{"compound": "rhombohedral ordered Sn0.5Ge0.5Se", "space_group": "R-3m", "method": "r2SCAN", "lattice constant a [Å]": 4.107, "lattice constant c [Å]": 40.47, "density [g/cm³]": 5.888, "mean distance to the nearest neighbour [Å]": 2.893, "shortest distance from Sn to its first shell of neighbours [Å]": 2.976, "longest distance from Sn to its first shell of neighbours [Å]": 2.982}
{"compound": "orthorhombic PbCu2S2Te", "space_group": "Imm2", "system": "P = 1 GPa", "method": "PBEsol", "lattice constant a [Å]": 3.882, "lattice constant b [Å]": 13.41, "lattice constant c [Å]": 5.188, "density [g/cm³]": 6.469, "mean distance to the nearest neighbour [Å]": 2.367, "shortest distance from Cu to its first shell of neighbours [Å]": 2.191}